When a (110) thin film of Rb2TeO2F4 (film thickness ca. 10 Å, Miller–Bravais indices {10-10} in the hexagonal parent, K substitution at the outermost Rb positions) is calculated with hybrid DFT (HSE06), the calculated min. direct gap is 5.030 eV. We ran hybrid DFT (HSE06) on rhombohedral AuPd2Si4 in R-3m and found that its near-Fermi-level density of states (DOS, window half-width ≈ 0.4 eV) is 0.255 states/eV per atom. When a (100) film of Pd4Au5 (about 8 Å thick ({110} on the underlying cubic axes)) is calculated with WC, the near-Fermi-level density of states (DOS, window half-width ≈ 0.2 eV) is 0.925 states/eV per atom. When tetragonal Ti2Te(110) surface in I4/mmm (film 12.3 angstroms in thickness) is calculated with hybrid DFT (HSE06), the calculated Eg is 0.0 eV. We ran r²SCAN+D3(BJ)-ATM on Cu substituting for Cd (site 3 of 4) in MgCd4Zn3S8 in Cm (12.5% Cu) (remark: doubtful: the moment doesn't fit the electron count, so bands are partly filled on this k-mesh) and found that its net spin magnetic moment per cell is 0.778 μB and its maximum site-projected spin moment is 0.323 μB. When monoclinic lutetium tantalate(110) surface in C2/m (film 11.3 angstroms in thickness) is calculated with DFT (PBEsol), the conduction band minimum below the vacuum level is 2.6 eV. We ran HSE03 on hexagonal In3CuCa3Si2(10-10) surface in P-62m (film 18.7 angstroms in thickness) and found that its near-Fermi-level density of states (DOS, window half-width ≈ 0.2 eV) is 0.271 states/eV per atom. When Hf6Nb12Al11Hg in Amm2 is calculated with DFT (r2SCAN), the a-axis lattice constant is 10.40 Å, the length of lattice vector b is 10.20 Å and the length of lattice vector c is 10.20 Å. When a N atom occupying a S lattice site (site 6 of 10) in trigonal Sn2Ti2ZrS10 in P3m1 (site fraction 1/30) is calculated with rVV10, the net spin magnetic moment per cell is 1 μB and the maximum site-projected spin moment is 0.592 μB. When a Lu atom occupying an In lattice site in delafossite copper indium oxide in R-3m (site fraction 1/7) is calculated with SCAN+rVV10, the calculated largest spacing between adjacent energy levels near the Fermi level is 0.903 eV and the calculated gap between the highest occupied and lowest unoccupied levels is 0.903 eV. We ran PBEsol+DMFT on orthorhombic Ga2PdY(010) surface in Cmcm (film 10.0 angstroms in thickness) and found that its maximum dynamically screened moment of a d shell in the paramagnetic state is 0.024 μB, its instantaneous d-shell moment (maximum over sites) is 0.779 μB and its quasi-particle mass in units of the bare band mass is 1.005. When a neutral Si vacancy defect (site 5 of 15) in trigonal ordered Sn0.0625Si0.9375 in P3m1 (supercell of 64 atoms) is calculated with hybrid DFT (HSE06), the near-Fermi-level density of states (DOS, window half-width ≈ 0.4 eV) is 0.068 states/eV per atom. When tetragonal actinium oxybromide(100) surface in P4/nmm (film 4.3 angstroms in thickness) is calculated with DFT (r2SCAN), the conduction band minimum below the vacuum level is 2.1 eV. We ran DFT (r2SCAN) on orthorhombic Al2ZnNiIr2Zr3(010) surface in Amm2 (film 18.3 angstroms in thickness) and found that its surface energy σ is 2.3 J m-2. When Ca substituting for Mg (site 2 of 2) in Mg2ZrFeRh4 in P4/mmm (1 in 8) is calculated with r²SCAN+rVV10, the near-Fermi-level density of states (DOS, window half-width ≈ 0.4 eV) is 0.280 states/eV per atom, the degree of spin polarisation around EF is -3.69 %, the net spin magnetic moment per cell is 17.3 μB and the maximum site-projected spin moment is 3.515 μB. We ran r²SCAN+rVV10 on a neutral Ru vacancy defect (next to 1 Ag, 7 Al, 2 Co and 4 Ru) in monoclinic Al5AgCoRu3 in Cm (30-atom supercell, referenced to the pure elements) (remark: doubtful: it includes the strain energy of another functional's geometry) and found that its formation enthalpy is 2.2 eV. We ran revPBE0 on tetragonal SnCdCu2Te4 in I-42m and found that its calculated gap between the highest occupied and lowest unoccupied levels is 1.285 eV. When a neutral Cd-on-Mg antisite (site 2 of 2) in Mg2CdZn5O8 in P3m1 (48-atom cell, from the pure elements) is calculated with DFT (LDA) (remark: doubtful: it includes the strain energy of another functional's geometry), the formation enthalpy is 3.2 eV. When a neutral Mg antisite on the Ir site in monoclinic IrMgO4 in P2_1/c (24-atom supercell, referenced to the pure elements) is calculated with DFT (LDA) (remark: doubtful: it includes the strain energy of another functional's geometry), the formation enthalpy is 0.3 eV. When a Mo atom occupying a vanadium lattice site in tetragonal Ga4V2Mg in I4/mmm (site fraction 1/8) is calculated with PBEsol+DMFT (remark: doubtful: the result may owe much to the strain of another method's geometry), the maximum dynamically screened moment of a d shell in the paramagnetic state is 0.661 μB and the instantaneous d-shell moment (maximum over sites) is 2.034 μB. When a neutral O vacancy defect (next to 1 Al, 2 Ga and 1 Mg) in orthorhombic Al2Ga2ZnMgO8 in Imm2 (28-atom supercell, referenced to the pure elements) is calculated with DFT (r2SCAN), the formation enthalpy is 6.2 eV. When a Te atom occupying a Se lattice site in tetragonal InPd5Se in P4/mmm (site fraction 1/4) is calculated with DFT (r2SCAN), the a-axis lattice constant is 4.063 Å, the length of lattice vector c is 7.128 Å, the average distance from the impurity site to the 8 nearest atoms is 2.626 Å and the ΔV/V (per-atom volumes) is 1.608 %. We ran MS-PBEl on Te substituting for Bi (next to 3 Al and 1 Ga) in GaAlBi2 in R3m (1 in 14) (remark: doubtful: it includes the strain energy of another functional's geometry) and found that its ΔE_sub is -0.4 eV. When orthorhombic TiInAgS3(010) surface in Cmcm (film 15.1 angstroms in thickness) is calculated with PET-MAD-S 1.6 (machine-learned potential), the surface energy σ is 0.5 J m-2. We ran DFT (PBEsol) on a Pt atom occupying a Ti lattice site in rhombohedral TiInTl2Cl6 in R-3 (site fraction 1/4) and found that its near-Fermi-level density of states (DOS, window half-width ≈ 0.4 eV) is 0.403 states/eV per atom, its degree of spin polarisation around EF is 65.35 % and its maximum site-projected spin moment is 0.646 μB. We ran DFT (r2SCAN) on rhombohedral AgPd2RhSc4(10-10) surface in R-3m (film 5.3 angstroms in thickness) and found that its near-Fermi-level density of states (DOS, window half-width ≈ 0.2 eV) is 0.733 states/eV per atom. When orthorhombic Co3MgCa4S8 in Fmm2 is calculated with DFT (r2SCAN), the E_f is -1.4 eV/atom. When orthorhombic GaZn2LaGe in Imm2 is calculated with DFT (PBEsol), the E_f is -0.5 eV/atom. We ran PBEsol+SOC on monoclinic Tl2Ag2USe4(010) surface in C2/m (film 6.3 angstroms in thickness) and found that its work function is 4.6 eV. When a Ta atom occupying a Nb lattice site (14-fold site) in tetragonal Nb8N in P4_2/mnm (site fraction 1/32) is calculated with DFT (r2SCAN), the near-Fermi-level density of states (DOS, window half-width ≈ 0.4 eV) is 0.864 states/eV per atom. When chalcopyrite silver indium sulfide in I-42d is calculated with HSE06@PBE, the calculated Eg is 1.4 eV. Experimentally, it has a band gap of 1.9 eV (chalcopyrite, 298 K, low-temperature form). When monoclinic Al2GaPSb2(010) surface in Cm (film 6.3 angstroms in thickness) is calculated with HSEsol, the VBM depth below vacuum is 5.5 eV.